Calculated properties

* GaBP2 (space group R3m), +1% biaxial strain in the (0001) plane: PBE+D3(BJ) K0 101 GPa
* CaRh2Ge2 (space group I4/mmm, tetragonal), on the lattice of CaRh2Si2: WC density of states N(E) averaged over approximately EF ± 0.2 eV 0.312 states/eV per atom